Compound  Space group  System  Functional  Remark  γ_surf [J m⁻²]  experimental value
FeB-type titanium monosilicide(100) surface  Pnma  6.5 Å thick  PBEsol  -  2.6  -
rock-salt scandium mononitride(001) surface  Fm3̄m  11.2 Å thick  PBEsol  -  1.4  -
face-centered cubic copper(111) surface  -  6.3 Å thick  EAM (force field)  -  1.5  Cu (fcc, Fm-3m): mean surface energy 1.7 J/m²
Ga4AlAs4Sb  Cm  (010) surface, 4.1 Å film  r²SCAN+rVV10  doubtful: it includes the strain energy of another functional's geometry  0.7  -